First-principles data

Q: What does HSE06 hybrid DFT give for the (100) face of PdAuAgIn (I-4m2) (10.4 Å thick)?
A: The workfunction is 4.32 eV.

Q: What does r2SCAN meta-GGA give for the (010) face of double perovskite Ca₂FeOsO₆ (P2₁/c) (8.3 Å thick)?
A: The workfunction is 4.92 eV.

Task: estimate the EV93 result for the (11-20) face of VMoN₂ (P-6m2) (8.4 Å thick).
Answer: workfunction 3.79 eV

Task: estimate the DFT (PBEsol) result for the (10-10) surface of Zr3PtPd2Zn3 (P-62m) (6.2 Å film).
Answer: workfunction 3.79 eV